Simulation summary

We ran DFT (r2SCAN) on a B_i center in alpha-quartz silicon dioxide (P3221, #154) (charge +3, C2 symmetry, local vibrational mode: the 4th highest of 4, in a phonon gap) (remark: may lie within the host's longitudinal optical band) and found that its angle of the motion from the c axis (for the defect's B) is 64 degrees.